* methyl-functionalized amorphous SiO2 (model of SiOCH) with 2.8 Si-CH3/nm² and 1.4 OH/nm², reaction O-H* + Ru(acac)3 → O-Ru(acac)2* + Hacac (Ru(acac)3 = tris(acetylacetonato)ruthenium) at a full inhibitor layer of acetic acid (bound by AcOH + OH* → C2H3O2* + H2O; 0.7 per nm²), 1.45 nm² supercell, gas pressure 10 Pa: transition-state theory on optB88-vdW//r2SCAN+rVV10 (remark: not checked against measurements; one patch of a glass that a learned potential made; the slab may have a lower form; with estimated vibrations) log10 of the back-reaction rate constant in s⁻¹ at 250 °C 2.1, −k_B d ln k_des/d(1/T) of the gaseous product at 250 °C 1.39 eV, log10 of the desorption rate constant of the gaseous product in s⁻¹ at 250 °C 4.4, log10 of the fraction of impinging molecules that react at 250 °C -18.9
* bare (100) face of TiN, reaction MoOF4 → MoOF3* + F* at a full inhibitor layer of acetylacetone (enol) (bound by Hacac → C5H7O2* + ½ H2; 3.4 per nm²), 1.78 nm² supercell, gas pressure 10 Pa: transition-state theory on optB88-vdW//r2SCAN+rVV10 (remark: not checked against measurements; each molecule is taken to wait as the bound ion; with estimated vibrations) log10 of the back-reaction rate constant in s⁻¹ at 400 °C 2.8